When Sc6Zn2In in Immm is calculated with DFT (r2SCAN), the electrons per atom (filled shells, Sc 3d) is 1.9, the band centre from the Fermi level (filled shells, Sc 3d) is -1.08 eV, the electrons per atom (filled shells, Zn 3d) is 9.9, the band centre from the Fermi level (filled shells, Zn 3d) is -7.25 eV, the electrons per atom (filled shells, In 5s) is 1.3 and the band centre from the Fermi level (filled shells, In 5s) is -5.87 eV.